WSn (P6/mmm)
functional: r²SCAN
density ρ: 11.81 g/cm³
average nearest-neighbor distance ⟨dNN⟩: 2.815 Å
a-axis lattice constant: 5.588 Å
unit-cell edge length c: 4.720 Å
W-site bond length averaged over the 10 nearest neighbours: 2.820 Å